First-principles data

DFT-r2SCAN gives MgGa9Al2 (P4/mmm, tetragonal) a V/N of 17 Å³/atom. DFT-HSE06 predicts that Li2PbNpO6 (R3) has a computed minimum direct energy gap of 2.96 eV. r2SCAN+rVV10 predicts that Al2Te5 (C2/m, monoclinic) has a principal EFG component V_zz at the Al site of -1.62 ×10²¹ V/m², a η_Q(Al) of 0.04, a size of the Al NMR quadrupolar coupling C_Q of 5.73 MHz and a highest nuclear quadrupole resonance frequency of aluminum of 1.72 MHz. r2SCAN+rVV10 shifted to the HSE06 gap gives TeF4 (P212121) a static refractive index n(0) of 1.68, a high-frequency relative permittivity of 2.82, a n(589 nm) of 1.70, a long-wavelength refractive-index anisotropy of 0.086, a double refraction for 589 nm light of 0.095 and an Abbe number of 38. r2SCAN+rVV10 predicts that Rb2TlRhBr6 (Fm-3m, cubic) has a highest nuclear quadrupole resonance frequency of bromine of 149 MHz. DFT-r2SCAN predicts that Ni6GeSb (Pmm2) has a size of the Sb NMR quadrupolar coupling C_Q of 15.5 MHz and a highest nuclear quadrupole resonance frequency of antimony of 4.35 MHz. DFT-r2SCAN gives Ba2Pd3Sn4Ge (P-4m2, tetragonal) a N(E_F) of 0.45 per eV per atom. r2SCAN+rVV10 shifted to the HSE06 gap gives SrPb3Se4 (I4/mmm, tetragonal) a refractive index for 589 nm light polarised normal to the c axis of 4.88 and a c-axis refractive index at 589 nm of 4.21. r2SCAN+rVV10 predicts that 119Sn Mössbauer spectroscopy of CaSnSe2F (P4/nmm, tetragonal) has a Sn isomer shift relative to CaSnO3 or SnO2 of 2.48 mm/s, a quadrupole splitting ΔE_Q of Sn of 1.13 mm/s, a principal EFG component V_zz at the Sn site of -13.6 ×10²¹ V/m² and a η_Q(Sn) of 0.00. r2SCAN+rVV10 gives Ba2ZnSb2 (Cmc2_1, orthorhombic) a splitting of the top two valence bands of 0.13 eV. r2SCAN+U gives Li2FeTiO4 (Cc) a net magnetization of 0.0 μB per atom. DFT-HSE06 gives InIrSe3 (R-3, rhombohedral) a computed electronic band gap of 1.2 eV. DFT-r2SCAN predicts that HfPdPt2 (P4/mmm, tetragonal) has an absorption cross section per unit volume of a small sphere in water from 400 to 700 nm of 6.3 μm²/μm³ and an absorption cross section per unit volume of a small sphere in water from 700 to 1350 nm of 1.1 μm²/μm³. DFT-r2SCAN predicts that VRuRhIr (Pmmm, orthorhombic) has a 5d-projected electron count per Ir site in the occupied bands of 7.8 and a centroid of the occupied Ir 5d PDOS (E_F = 0) of -3.54 eV. DFT-r2SCAN gives Fe2HfSb (P6_3/mmc, hexagonal) an average Bader charge of Fe of -0.46 e, an average Bader charge of Hf of 1.48 e and an average Bader charge of Sb of -0.57 e. DFT-r2SCAN predicts that SrCaPtGa (Amm2, orthorhombic) has a computed electronic band gap of 0.0 eV.